DFT results

At the r²SCAN+rVV10 level, the reaction H2O(g) → OH* + H* (dissociative adsorption) at the two atoms of one dimer (bare Si and bare Si) on otherwise H-covered Si(001)-2×1 (2.36 nm² cell) (remark: not checked against measurements) shows an adsorption energy before reaction (negative if bound) of -0.78 eV and a reaction energy relative to the separated reactants of -2.81 eV.